Simulation summary

Task: estimate the DFT (r2SCAN) result for CuIn4 [#123].
Answer: formation energy relative to the convex hull 34 meV/atom

Q: What does DFT (r2SCAN) give for SmCuCd [#189]?
A: The formation energy relative to the convex hull is 1 meV/atom.

Task: estimate the DFT (r2SCAN) result for Sc6AgC4 [#63].
Answer: formation energy relative to the convex hull 93 meV/atom, E_coh 5.72 eV atom⁻¹, DOS at the Fermi level 0.27 per eV per atom, unrenormalised electronic heat capacity coefficient 7.2 mJ/(mol K²) and volumetric mass density 4.15 g/cm^3

Q: What does DFT (r2SCAN) give for TiNb2Mn3 [#123]?
A: The formation energy relative to the convex hull is 54 meV/atom.

Task: estimate the r2SCAN+rVV10 result for K2NpI2Cl4 [#12].
Answer: formation energy relative to the convex hull 38 meV/atom

Q: What does r2SCAN+rVV10 give for Y4ZnPTe2 [#10]?
A: The formation energy relative to the convex hull is 74 meV/atom, the E_coh is 4.80 eV atom⁻¹, the DOS at the Fermi level is 0.47 per eV per atom, the unrenormalised electronic heat capacity coefficient is 8.80 mJ/(mol K²), the volumetric mass density is 5.56 g/cm^3 and the energy of formation including the spin-orbit interaction is -1.341 eV atom⁻¹.

Task: estimate the DFT (r2SCAN) result for NaCu3F8 [#12].
Answer: formation energy relative to the convex hull 0.0 meV/atom, E_coh 3.67 eV atom⁻¹ and volumetric mass density 4.37 g/cm^3

Q: What does DFT (r2SCAN) give for TiNb6Mn2 [C2/m]?
A: The formation energy relative to the convex hull is 79 meV/atom.

Q: What does DFT (r2SCAN) give for TaVAl [Imma]?
A: The formation energy relative to the convex hull is 70 meV/atom.

Task: estimate the r2SCAN+rVV10 result for Ba6P3Cl2 [#12].
Answer: formation energy relative to the convex hull 16 meV/atom, E_coh 4.15 eV atom⁻¹ and volumetric mass density 3.91 g/cm^3

Task: estimate the DFT (r2SCAN) result for Mg3In13 [Amm2].
Answer: formation energy relative to the convex hull 29 meV/atom

Q: What does r2SCAN+U give for Ca2CuIrO6 [#12]?
A: The formation energy relative to the convex hull is 29 meV/atom.